Computed values

- dual cation-doped m-HfO₂ (P21/c) with La on 12.5% and Si on 6.25% of cation sites and charge-compensating vacancies on 3.12% of O sites, fully relaxed Hf₂₆La₄Si₂O₆₂ supercell, one special quasi-random structure: r2SCAN+rVV10 (remark: a more distorted form of the stress-free monoclinic phase is lower) mean Born dynamical charge of La 4.24 e, mean Born dynamical charge of Hf 5.03 e, mean Born dynamical charge of Si 4.13 e, mean Born dynamical charge of O -2.52 e